Simulation summary

According to PET-MAD corrected by r2SCAN, by classical dynamics, monoclinic Li2SeO4·H2O (space group P2_1) (remark: an upper limit) has a log10 of Li's tracer diffusion coefficient (or its upper limit) at 600 K with 2% of its sites empty, in dynamics under a potential corrected by DFT of -6.67 cm²/s and a log ionic conductivity of Li (or its upper limit) at 600 K with 2% of its sites empty of -1.96 log₁₀ of S/cm.